First-principles data

RPBE + transition-state theory with r2SCAN vibrations predicts that Al2Ti in Cmmm (0.2 at.% excess Al, with the a axis shorter than b) (remark: the same calculation in r2SCAN missed its lab check on diffusion in compounds; a lower path may exist) has an Arrhenius activation energy of the b-axis net-transport diffusion coefficient (not the tracer one) of Ti at 300 °C of 2.74 eV, a log10 D_Ti (cm²/s) at 100 °C, ∥ b, net transport, not tracer of -39.3, a log10 D_Ti (cm²/s) at 300 °C, ∥ b, net transport, not tracer of -26.4 and a log10 D_Ti (cm²/s) at 400 °C, ∥ b, net transport, not tracer of -22.9.
PBEsol + transition-state theory with r2SCAN vibrations gives TiSi in #62 (stoichiometric crystal) (remark: the same calculation in r2SCAN missed its lab check on diffusion in compounds; leaves out a mechanism that could be faster; a lower path may exist) an activation energy for net-transport (non-tracer) diffusion of Ti along the c axis at 300 °C of 5.86 eV, a base-10 logarithm of the net-transport diffusion coefficient of titanium along [001], as distinct from its tracer value, in cm²/s at 100 °C of -78.0, a base-10 logarithm of the net-transport diffusion coefficient of titanium along [001], as distinct from its tracer value, in cm²/s at 300 °C of -50.3 and a base-10 logarithm of the net-transport diffusion coefficient of titanium along [001], as distinct from its tracer value, in cm²/s at 400 °C of -42.7.
r2SCAN + transition-state theory with r2SCAN vibrations gives TiSi₂ in #70 (stoichiometric crystal, with a the shortest axis and c the longest) (remark: this method missed its lab check on diffusion in compounds; leaves out a mechanism that could be faster; a lower path may exist) an activation energy for net-transport (non-tracer) diffusion of Ti along the c axis at 300 °C of 4.84 eV, a base-10 logarithm of the net-transport diffusion coefficient of titanium along [001], as distinct from its tracer value, in cm²/s at 100 °C of -64.2, a base-10 logarithm of the net-transport diffusion coefficient of titanium along [001], as distinct from its tracer value, in cm²/s at 300 °C of -41.5, a base-10 logarithm of the net-transport diffusion coefficient of titanium along [001], as distinct from its tracer value, in cm²/s at 400 °C of -35.2, a D0 of Ti for net transport (not tracer), ∥ c of 10 cm²/s and an activation volume of the non-tracer, net-transport diffusivity of Ti in the [001] direction of 0.71 atomic volumes.